Computed values

Task: estimate the ωB97M-V//ωB97X-D3(BJ) result for the gas-phase dissociation MgH(NiPr2)⁻ → Mg(NiPr2) + H⁻ (remark: not checked against measurements; the ion is at best metastable).
Answer: dissociation energy at 0 K 2.30 eV

Q: What does r²SCAN give for Si$_3$Ge (P-4m2) doped with antimony to 3.8×10²⁰ cm⁻³ (1.04% of the silicon sites) (ordered alloy, periodic array of neutral dopants, site beside 2 Si and 2 Ge, at the undoped r2SCAN lattice, site symmetry mm2, no spin-orbit coupling) (remark: the same calculation in HSE06 missed its lab check; another form is close in energy, and other methods may prefer it)?
A: The optical effective mass (undoped host with as many electrons in rigid bands) is 0.432 m_e and the unscreened plasma energy (undoped host with as many electrons in rigid bands) is 1.10 eV.

Task: estimate the detailed balance with unit sticking on optB88-vdW//rev-vdW-DF2 result for Cu(iPr-amd) adsorbed on Al/Cu-terminated θ-CuAl2(101) (iPr-amd: N,N'-diisopropylacetamidinate) (remark: the same calculation in rev-vdW-DF2 missed its lab check on binding energies).
Answer: log10 of the desorption rate constant in s⁻¹ (200 °C) -27.0, log10 of the desorption rate constant in s⁻¹ (300 °C) -18.8 and log10 of the desorption rate constant in s⁻¹ (400 °C) -13.1

Task: estimate the r²SCAN+rVV10 result for the band of the rock of CH3 bonded to C (mixed with the twist of CH2 bonded to Al and C; wag of CH2 bonded to Al and C; the lower in wavenumber of 2 such; 4 modes per cell) at the reacting site after the step O-H* + AlEt3 → O-AlEt2* + C2H6 on hydroxylated m-HfO$_2$($\bar{1}$11) surface (OH coverage: 2.3 nm⁻² terminal, 2.3 nm⁻² bridging) (1.3 nm² cell) (remark: not checked against measurements; the product may have lower forms).
Answer: infrared intensity (per cell, field normal to the surface) 13 km/mol

Task: estimate the optB88-vdW//rev-vdW-DF2 result for the reaction RhF$_6$* + Si* → RhF$_5$* + SiF* on Rh(111) precovered with 9.9 Si per nm² (1.01 nm² cell) (remark: the same calculation in rev-vdW-DF2 missed its lab check on clean surfaces' barriers; an adsorbed state may be short-lived; it may split as it lands; the surface itself rearranges; only an estimate, as no saddle converged).
Answer: activation barrier from the separately adsorbed reactants 0.63 eV

Q: What does rev-vdW-DF2 give for the H$_2$ adsorbate on the NiAl(110) slab with mixed Al–Ni termination and a pre-existing adlayer of 4.3 N(CH$_3$)$_2$ units per nm² (0.94 nm² cell)?
A: The H-H bond length within the adsorbate is 0.75 Å.

Task: estimate the HSE result for Zn replacing Si near the amorphous SiO$_2$/amorphous InGaZnO$_4$ interface (structural model 2) (1.6 Å into the amorphous SiO2 from interface 2, at a site bonded to 4 O) (remark: one site in one model; a metastable level; includes a wider rearrangement of the stack; involves a charge at which the stack's own anions bond to each other; not converged with the cell's size; this method missed its lab check; includes rebonding).
Answer: vertical level above valence band of amorphous InGaZnO4 (charge +1 to 0) 3.35 eV, relaxation energy after the vertical transition (charge +1 to 0) 1.92 eV and mass-weighted displacement ΔQ between the charge states (+1/0) 10.0 amu^½ Å

Q: What does CCSD(T)//ωB97X-D3(BJ) give for the gas-phase dissociation AlCl2(Me-amd) → AlCl(Me-amd) + Cl (Me-amd: N,N'-dimethylacetamidinato) (remark: not checked against measurements)?
A: The bond dissociation energy at 0 K is 5.35 eV.

Q: What does r²SCAN with HSE06 band edges give for a Li interstitial defect in Aurivillius-phase SrBi$_2$Ta$_2$O$_9$ [Cmc2$_1$, #36] (with the pure elements as reservoirs) (remark: a lower state may be missing; not checked against measurements)?
A: The formation energy with Fermi level in mid gap is -2.03 eV and the most stable charge with Fermi level in mid gap is 1 e.

Q: What does r²SCAN molecular dynamics give for the recoil ejection of AlBr from the surface of Br-modified Al(111) (1.2 Br nm⁻² added to the bare surface) (kick along the outward normal to the group AlBr as a whole, which has 6 Al-Al bonds to the surface and whose Al lies 2.37 Å below the highest atom, 0.83 nm² cell at 0 K, one trajectory after a recoil of 2.963 eV)?
A: The magnetic moment within the AlBr's atomic spheres (at 23.37 fs) is 0.00 μB, the magnetic moment within the AlBr's atomic spheres (at 46.72 fs) is 0.00 μB, the magnetic moment within the AlBr's atomic spheres (at 70.09 fs) is 0.00 μB, the magnetic moment within the AlBr's atomic spheres (at 101.26 fs) is 0.00 μB, the magnetic moment within the AlBr's atomic spheres (at 144.11 fs) is 0.00 μB and the magnetic moment within the AlBr's atomic spheres (at 202.55 fs) is 0.00 μB.

Task: estimate the r²SCAN+rVV10 result for the etch step *AlF + *O + HF(g) + HF(g) → *AlF-F + *O-H + HF(g), where F is shared with Al (HF splitting its H-F bond over AlF and O, with a second HF as the proton's relay) on α-Al$_2$O$_3$(1$\bar{1}$02) covered by 8.2 terminal F and 8.2 bridging F atoms per nm² (at a site with one Al that starts bonded to O at 1.83, O at 1.85, O at 1.88, O at 1.94, O at 2.00 and F at 1.93 Å, 1.22 nm² cell) (remark: not checked against measurements; the surface is metastable, as it has a lower form).
Answer: co-adsorption energy of both molecules before reaction (negative if bound) -2.31 eV

Task: estimate the LAK on r²SCAN geometries result for a Ga atom (bonded to 5 O; to 4 O without the defect; 3.46 Å from the defect) at an O vacancy holding one H (charge -1; as H on metal; the missing O was bonded to 4 Zn; nearest metals Zn at 1.8 Å, Zn at 1.9 Å, Zn at 2.1 Å, Zn at 2.1 Å and Ga at 3.5 Å) in amorphous oxide with a metal composition of In:Ga:Zn = 5:1:6 (remark: such values missed their lab check; a learned potential made the glass; it may ionize in a larger cell; metals trap two of the electrons, and in HSE06 such forms are almost never as stable as charge +1).
Answer: quadrupole coupling C_Q of ⁷¹Ga -11.6 MHz